We ran r2SCAN meta-GGA on an O atom (bonded to 2 In, 1 Ga and 1 Zn; 2.79 Å from the defect) at an O vacancy with one H 3.6 Å away (charge -1; as H on metal; the missing O was bonded to 2 In and 1 Zn; the metals nearest to the vacant site are In at 1.6 Å, In at 2.1 Å, In at 2.2 Å, Zn at 2.6 Å and Zn at 3.1 Å) in amorphous oxide with a metal composition of In:Ga:Zn = 3:1:1 (remark: not checked against measurements; a learned potential made the glass; it may ionize in a larger cell; metals trap two of the electrons, and in HSE06 such forms are almost never as stable as charge +1; without the cell's charged background, about 0.2 eV higher per unit of positive charge; with the core hole its sign may differ) and found that its ΔEB(O 1s, initial state) with respect to the pristine-film O average is -0.07 eV and its initial-state contribution to the O 1s binding energy shift, referenced to the same atom with no defect present is 0.05 eV.

When an O atom (bonded to 1 In, 2 Ga and 1 Zn; 3.41 Å from the defect) at an O vacancy (charge 0; the missing O was bonded to 1 In, 1 Ga and 2 Zn; nearest metals Ga at 1.3 Å, Zn at 1.8 Å, Zn at 1.9 Å, In at 2.4 Å and In at 3.3 Å) in amorphous oxide with a metal composition of In:Ga:Zn = 2:3:1 is calculated with r2SCAN meta-GGA (remark: not checked against measurements; a learned potential made the glass; with the core hole its sign may differ), the ΔEB(O 1s, initial state) with respect to the pristine-film O average is 0.54 eV and the initial-state contribution to the O 1s binding energy shift, referenced to the same atom with no defect present is -0.13 eV.

When interstitial H (charge -1; with two electrons trapped on metals) in amorphous In-Zn-O with In:Zn = 1:1 is calculated with r2SCAN meta-GGA (remark: not checked against measurements; a learned potential made the glass; without the cell's charged background, about 0.2 eV higher per unit of positive charge; with the core hole its sign may differ; most sites may ionize in a larger cell; some sites aren't minima in HSE06; most sites include a lasting rearrangement of the glass; most sites are probably less stable than at charge +1), the initial-state O 1s binding energy shift (averaged over non-hydroxyl O within 4 Å of the defect, relative to the same atoms in the defect-free structure, mean of 30 sites) is -0.06 eV, the initial-state O 1s binding energy shift (averaged over non-hydroxyl O within 4 Å of the defect, relative to the same atoms in the defect-free structure, minimum of 30 sites) is -0.24 eV and the maximum over 30 defect sites of the mean initial-state O 1s core-level binding-energy shift of non-hydroxyl O atoms within 4 Å of the defect, relative to the same atoms without the defect is 0.24 eV.

When an O atom (bonded to 2 In and 1 Ga; to 3 In and 1 Ga without the defect; 3.21 Å from the defect) at interstitial H (charge -1; as H on metal; nearest metals In at 1.8 Å, In at 1.9 Å, In at 3.0 Å, In at 3.1 Å and In at 3.1 Å) in amorphous In-Ga-O with In:Ga = 3:1 is calculated with r2SCAN meta-GGA (remark: not checked against measurements; a learned potential made the glass; usually not the lowest form at this charge; without the cell's charged background, about 0.2 eV higher per unit of positive charge; with the core hole its sign may differ), the ΔEB(O 1s, initial state) with respect to the pristine-film O average is -0.27 eV and the initial-state contribution to the O 1s binding energy shift, referenced to the same atom with no defect present is -0.20 eV.

We ran r2SCAN meta-GGA on an O atom (bonded to 3 In and 1 Zn; 3.81 Å from the defect) at an O vacancy holding one H (charge -1; as H on metal; the missing O was bonded to 2 In and 1 Ga; nearest metals Ga at 1.6 Å, In at 1.7 Å, In at 2.4 Å, Zn at 3.3 Å and Zn at 3.7 Å) in amorphous oxide with a metal composition of In:Ga:Zn = 5:1:6 (remark: not checked against measurements; a learned potential made the glass; it may ionize in a larger cell; metals trap two of the electrons, and in HSE06 such forms are almost never as stable as charge +1; without the cell's charged background, about 0.2 eV higher per unit of positive charge; with the core hole its sign may differ) and found that its ΔEB(O 1s, initial state) with respect to the pristine-film O average is 0.18 eV and its initial-state contribution to the O 1s binding energy shift, referenced to the same atom with no defect present is 0.03 eV.

We ran r2SCAN meta-GGA on an O atom (bonded to 3 In and 1 Ga; 3.29 Å from the defect) at an O vacancy (charge 0; the missing O was bonded to 1 In, 1 Ga and 1 Zn; nearest metals Zn at 1.5 Å, In at 1.6 Å, Ga at 2.6 Å, Ga at 3.3 Å and In at 3.7 Å) in amorphous InGaZnO4 generated with a cooling rate of 3 K/ps (remark: not checked against measurements; a learned potential made the glass; with the core hole its sign may differ) and found that its ΔEB(O 1s, initial state) with respect to the pristine-film O average is -0.24 eV and its initial-state contribution to the O 1s binding energy shift, referenced to the same atom with no defect present is -0.04 eV.

We ran r2SCAN meta-GGA on an O atom (bonded to 2 Ga and 1 Zn; 2.81 Å from the defect) at an O vacancy holding one H (charge +1; as H on metal; the missing O was bonded to 2 Ga and 1 Zn; nearest metals Ga at 1.9 Å, Zn at 2.0 Å, Ga at 2.5 Å, Ga at 2.5 Å and Zn at 3.5 Å) in amorphous Ga-Zn-O with Ga:Zn = 2:1 (remark: not checked against measurements; a learned potential made the glass; includes a lasting rearrangement of the glass; without the cell's charged background, about 0.2 eV higher per unit of positive charge; with the core hole its sign may differ) and found that its ΔEB(O 1s, initial state) with respect to the pristine-film O average is 0.31 eV and its initial-state contribution to the O 1s binding energy shift, referenced to the same atom with no defect present is -0.01 eV.

When an O atom (bonded to 3 In and 1 Zn; 2.68 Å from the defect) at interstitial H (charge +1; as a hydroxyl; nearest metals In at 2.6 Å, In at 2.7 Å, In at 3.0 Å, In at 3.1 Å and In at 3.1 Å) in amorphous In-Zn-O with In:Zn = 2:1 is calculated with r2SCAN meta-GGA (remark: not checked against measurements; a learned potential made the glass; includes a lasting rearrangement of the glass; without the cell's charged background, about 0.2 eV higher per unit of positive charge; with the core hole its sign may differ), the ΔEB(O 1s, initial state) with respect to the pristine-film O average is 0.27 eV and the initial-state contribution to the O 1s binding energy shift, referenced to the same atom with no defect present is -0.49 eV.

We ran r2SCAN meta-GGA on an O atom (bonded to 3 Ga; 2.68 Å from the defect) at interstitial H (charge +1; as a hydroxyl; nearest metals Ga at 2.3 Å, Ga at 2.4 Å, Ga at 2.7 Å, Ga at 2.7 Å and Ga at 3.0 Å) in a-Ga2O3 (remark: not checked against measurements; a learned potential made the glass; without the cell's charged background, about 0.2 eV higher per unit of positive charge; with the core hole its sign may differ) and found that its ΔEB(O 1s, initial state) with respect to the pristine-film O average is 0.28 eV and its initial-state contribution to the O 1s binding energy shift, referenced to the same atom with no defect present is 0.09 eV.

When an O atom (bonded to 4 In; 3.88 Å from the defect) at interstitial H (charge -1; as a hydroxyl; nearest metals In at 2.6 Å, In at 2.7 Å, In at 2.7 Å, In at 2.9 Å and In at 3.5 Å) in amorphous In2O3 is calculated with r2SCAN meta-GGA (remark: not checked against measurements; a learned potential made the glass; it may ionize in a larger cell; metals trap two of the electrons, and in HSE06 such forms are almost never as stable as charge +1; includes a lasting rearrangement of the glass; without the cell's charged background, about 0.2 eV higher per unit of positive charge; with the core hole its sign may differ), the ΔEB(O 1s, initial state) with respect to the pristine-film O average is 0.83 eV and the initial-state contribution to the O 1s binding energy shift, referenced to the same atom with no defect present is 0.01 eV.

When an O atom (bonded to 2 Ga and 2 Zn; 2.71 Å from the defect) at an O vacancy holding one H (charge -1; as H on metal; the missing O was bonded to 2 Ga and 1 Zn; nearest metals Zn at 1.7 Å, Ga at 1.7 Å, Ga at 2.1 Å, Zn at 3.4 Å and Ga at 3.5 Å) in amorphous Ga-Zn-O with Ga:Zn = 1:1 is calculated with r2SCAN meta-GGA (remark: not checked against measurements; a learned potential made the glass; metals trap two of the electrons; without the cell's charged background, about 0.2 eV higher per unit of positive charge; with the core hole its sign may differ), the ΔEB(O 1s, initial state) with respect to the pristine-film O average is 0.44 eV and the initial-state contribution to the O 1s binding energy shift, referenced to the same atom with no defect present is -0.17 eV.

When an O atom (bonded to 1 In and 3 Zn; 2.58 Å from the defect) at interstitial H (charge -1; as H on metal; nearest metals Zn at 1.7 Å, Zn at 1.8 Å, Zn at 1.9 Å, Zn at 2.4 Å and Ga at 3.1 Å) in amorphous oxide with a metal composition of In:Ga:Zn = 1:3:6 is calculated with r2SCAN meta-GGA (remark: not checked against measurements; a learned potential made the glass; usually not the lowest form at this charge; includes a lasting rearrangement of the glass; without the cell's charged background, about 0.2 eV higher per unit of positive charge; with the core hole its sign may differ), the ΔEB(O 1s, initial state) with respect to the pristine-film O average is -0.54 eV and the initial-state contribution to the O 1s binding energy shift, referenced to the same atom with no defect present is -0.21 eV.

We ran r2SCAN meta-GGA on an O atom (bonded to 2 In and 1 Ga; 3.35 Å from the defect) at an O vacancy (charge +2; the missing O was bonded to 2 In and 1 Ga; nearest metals Ga at 2.3 Å, In at 2.5 Å, In at 2.6 Å, Zn at 2.9 Å and In at 3.1 Å) in amorphous oxide with a metal composition of In:Ga:Zn = 3:2:1 (remark: not checked against measurements; a learned potential made the glass; without the cell's charged background, about 0.2 eV higher per unit of positive charge; with the core hole its sign may differ) and found that its ΔEB(O 1s, initial state) with respect to the pristine-film O average is 0.03 eV and its initial-state contribution to the O 1s binding energy shift, referenced to the same atom with no defect present is 0.06 eV.

When an O atom (bonded to 2 Ga and 1 Zn; 3.37 Å from the defect) at an O vacancy holding one H (charge -1; as H on metal; the missing O was bonded to 2 Ga and 1 Zn; nearest metals Ga at 1.4 Å, Ga at 2.1 Å, Zn at 2.6 Å, Ga at 2.9 Å and Ga at 3.1 Å) in amorphous oxide with a metal composition of In:Ga:Zn = 1:2:1 is calculated with r2SCAN meta-GGA (remark: not checked against measurements; a learned potential made the glass; it may ionize in a larger cell; metals trap two of the electrons, and in HSE06 such forms are almost never as stable as charge +1; without the cell's charged background, about 0.2 eV higher per unit of positive charge; with the core hole its sign may differ), the ΔEB(O 1s, initial state) with respect to the pristine-film O average is 0.31 eV and the initial-state contribution to the O 1s binding energy shift, referenced to the same atom with no defect present is 0.05 eV.

We ran r2SCAN meta-GGA on an O atom (bonded to 3 Ga and 1 Zn; to 2 Ga and 1 Zn without the defect; 2.95 Å from the defect) at interstitial H (charge -1; as a hydroxyl; nearest metals Ga at 2.5 Å, Ga at 2.5 Å, Ga at 2.5 Å, Zn at 2.6 Å and Ga at 3.2 Å) in amorphous Ga-Zn oxide (Ga:Zn = 5:1) (remark: not checked against measurements; a learned potential made the glass; metals trap two of the electrons; without the cell's charged background, about 0.2 eV higher per unit of positive charge; with the core hole its sign may differ) and found that its ΔEB(O 1s, initial state) with respect to the pristine-film O average is -0.56 eV and its initial-state contribution to the O 1s binding energy shift, referenced to the same atom with no defect present is -0.27 eV.

We ran r2SCAN meta-GGA on an O atom (bonded to 1 Ga and 3 Zn; 3.79 Å from the defect) at interstitial H (charge -1; as a hydroxyl; nearest metals Zn at 2.3 Å, Zn at 2.4 Å, Zn at 2.6 Å, Zn at 2.7 Å and Ga at 3.0 Å) in amorphous Ga-Zn-O with Ga:Zn = 1:2 (remark: not checked against measurements; a learned potential made the glass; metals trap two of the electrons, and in HSE06 such forms are almost never as stable as charge +1; includes a lasting rearrangement of the glass; without the cell's charged background, about 0.2 eV higher per unit of positive charge; with the core hole its sign may differ) and found that its ΔEB(O 1s, initial state) with respect to the pristine-film O average is -0.16 eV and its initial-state contribution to the O 1s binding energy shift, referenced to the same atom with no defect present is 0.21 eV.

When an O atom (bonded to 4 In; 3.61 Å from the defect) at an O vacancy holding two H (charge +2; as one H on metal and a hydroxyl; the missing O was bonded to 3 In; nearest metals In at 2.0 Å, In at 2.3 Å, In at 2.7 Å, Zn at 2.8 Å and In at 3.5 Å) in amorphous In-Zn oxide (In:Zn = 5:1) is calculated with r2SCAN meta-GGA (remark: not checked against measurements; a learned potential made the glass; without the cell's charged background, about 0.2 eV higher per unit of positive charge; with the core hole its sign may differ), the ΔEB(O 1s, initial state) with respect to the pristine-film O average is 0.00 eV and the initial-state contribution to the O 1s binding energy shift, referenced to the same atom with no defect present is -0.02 eV.

We ran r2SCAN meta-GGA on an O atom (bonded to 4 Zn; 3.58 Å from the defect) at an O vacancy holding one H (charge +1; as H on metal; the missing O was bonded to 2 Ga and 1 Zn; nearest metals Ga at 1.9 Å, Ga at 2.0 Å, Zn at 2.6 Å, Zn at 3.0 Å and Zn at 3.4 Å) in amorphous Ga-Zn-O with Ga:Zn = 1:5 (remark: not checked against measurements; a learned potential made the glass; without the cell's charged background, about 0.2 eV higher per unit of positive charge; with the core hole its sign may differ) and found that its ΔEB(O 1s, initial state) with respect to the pristine-film O average is -0.18 eV and its initial-state contribution to the O 1s binding energy shift, referenced to the same atom with no defect present is 0.32 eV.

We ran r2SCAN meta-GGA on an O atom (bonded to 1 In, 1 Ga and 2 Zn; 3.88 Å from the defect) at interstitial H (charge -1; as a hydroxyl; nearest metals Zn at 2.3 Å, Zn at 2.4 Å, Ga at 2.6 Å, In at 2.6 Å and In at 3.0 Å) in amorphous oxide with a metal composition of In:Ga:Zn = 1:3:2 (remark: not checked against measurements; a learned potential made the glass; metals trap two of the electrons, and in HSE06 such forms are almost never as stable as charge +1; without the cell's charged background, about 0.2 eV higher per unit of positive charge; with the core hole its sign may differ) and found that its ΔEB(O 1s, initial state) with respect to the pristine-film O average is 0.42 eV and its initial-state contribution to the O 1s binding energy shift, referenced to the same atom with no defect present is 0.09 eV.

When an O atom (bonded to 3 In and 1 Ga; 3.62 Å from the defect) at an O vacancy (charge 0; the missing O was bonded to 1 In, 2 Ga and 1 Zn; nearest metals Ga at 1.5 Å, Zn at 1.8 Å, In at 2.3 Å, Ga at 2.8 Å and Zn at 3.1 Å) in amorphous oxide with a metal composition of In:Ga:Zn = 1:4:1 is calculated with r2SCAN meta-GGA (remark: not checked against measurements; a learned potential made the glass; with the core hole its sign may differ), the ΔEB(O 1s, initial state) with respect to the pristine-film O average is 0.18 eV and the initial-state contribution to the O 1s binding energy shift, referenced to the same atom with no defect present is 0.20 eV.

When an O atom (bonded to 1 In and 2 Zn; 3.45 Å from the defect) at interstitial H (charge +1; as a hydroxyl; nearest metals Zn at 2.5 Å, In at 2.6 Å, In at 2.7 Å, Zn at 2.9 Å and In at 3.1 Å) in amorphous oxide with a metal composition of In:Ga:Zn = 2:1:2 is calculated with r2SCAN meta-GGA (remark: not checked against measurements; a learned potential made the glass; without the cell's charged background, about 0.2 eV higher per unit of positive charge; with the core hole its sign may differ), the ΔEB(O 1s, initial state) with respect to the pristine-film O average is -0.60 eV and the initial-state contribution to the O 1s binding energy shift, referenced to the same atom with no defect present is 0.16 eV.

We ran r2SCAN meta-GGA on an O atom (bonded to 3 In; 3.07 Å from the defect) at an O vacancy holding one H (charge -1; as H on metal; the missing O was bonded to 2 In and 1 Ga; nearest metals In at 1.6 Å, Ga at 1.8 Å, In at 2.2 Å, In at 3.5 Å and In at 3.5 Å) in amorphous In-Ga-O with In:Ga = 2:1 (remark: not checked against measurements; a learned potential made the glass; it may ionize in a larger cell; metals trap two of the electrons, and in HSE06 such forms are almost never as stable as charge +1; without the cell's charged background, about 0.2 eV higher per unit of positive charge; with the core hole its sign may differ) and found that its ΔEB(O 1s, initial state) with respect to the pristine-film O average is -0.36 eV and its initial-state contribution to the O 1s binding energy shift, referenced to the same atom with no defect present is 0.04 eV.

When an O atom (bonded to 3 In and 1 Zn; 3.99 Å from the defect) at interstitial H (charge -1; as a hydroxyl; nearest metals In at 2.4 Å, Ga at 2.5 Å, In at 2.5 Å, In at 2.6 Å and Zn at 2.7 Å) in amorphous oxide with a metal composition of In:Ga:Zn = 4:1:1 is calculated with r2SCAN meta-GGA (remark: not checked against measurements; a learned potential made the glass; it may ionize in a larger cell; metals trap two of the electrons, and in HSE06 such forms are almost never as stable as charge +1; includes a lasting rearrangement of the glass; without the cell's charged background, about 0.2 eV higher per unit of positive charge; with the core hole its sign may differ), the ΔEB(O 1s, initial state) with respect to the pristine-film O average is 0.78 eV and the initial-state contribution to the O 1s binding energy shift, referenced to the same atom with no defect present is 0.16 eV.

We ran r2SCAN meta-GGA on an O atom (bonded to 1 In and 3 Zn; 3.23 Å from the defect) at interstitial H (charge +1; as a hydroxyl; nearest metals Zn at 2.5 Å, Zn at 2.6 Å, Zn at 2.6 Å, Zn at 2.7 Å and Zn at 2.9 Å) in amorphous In-Zn-O with In:Zn = 1:2 (remark: not checked against measurements; a learned potential made the glass; without the cell's charged background, about 0.2 eV higher per unit of positive charge; with the core hole its sign may differ) and found that its ΔEB(O 1s, initial state) with respect to the pristine-film O average is -0.14 eV and its initial-state contribution to the O 1s binding energy shift, referenced to the same atom with no defect present is -0.02 eV.